DFT results

In2GeHfO7 (Cm) by DFT-PBE (remark: doubtful) => hole effective mass (harmonic mean over directions) 2.200 m0
hexagonal GeO2, +1.5% biaxial strain in the (11-20) plane, other dimensions held by DFT-PBE (remark: doubtful) => hole effective mass (harmonic mean over directions) 4.463 m0
K5CuSb2 (No. 166), +2.4% biaxial strain in the (0001) plane, other dimensions held by vdW-DF-cx (remark: doubtful) => hole effective mass (harmonic mean over directions) 1.064 m0
MgCd4ZnS6 (No. 156), +2.4% biaxial strain in the (10-10) plane by GLLB-SC => hole effective mass (harmonic mean over directions) 0.590 m0
Mg2Cd3SeTe4 (Cm), +3% uniaxial strain along [010], other dimensions held by DFT-PBE => hole effective mass (harmonic mean over directions) 0.265 m0, strain energy 5.074 meV atom⁻¹, applied uniaxial stress (σ > 0 for tension) 1.690 GPa
ordered PbSe0.25S0.75 (No. 123) by rev-vdW-DF2 (remark: doubtful: the gap is so narrow that the bands may be inverted) => hole effective mass (harmonic mean over directions) 0.121 m0
ordered WSe1.5Te0.5 (No. 156), -3% uniaxial strain along [11-20] by optB88-vdW => hole effective mass (harmonic mean over directions) 1.097 m0, strain energy 10.99 meV atom⁻¹, applied uniaxial stress (σ > 0 for tension) -5.319 GPa
Cr3FeO6 (R3) by DFT-PBE (remark: doubtful: the gap is so narrow that the bands may be inverted) => hole effective mass (harmonic mean over directions) 2.796 m0
HfZrGeO6 (No. 156) by vdW-DF-cx => hole effective mass (harmonic mean over directions) 0.976 m0
SrPbTi2O6 (Pmm2) by DFT-PBEsol (remark: doubtful) => hole effective mass (harmonic mean over directions) 1.429 m0
ordered In0.5Ga0.5P (No. 31) by DFT-PBEsol => hole effective mass (harmonic mean over directions) 0.173 m0
In2PBr (No. 187) by rev-vdW-DF2 => hole effective mass (harmonic mean over directions) 3.159 m0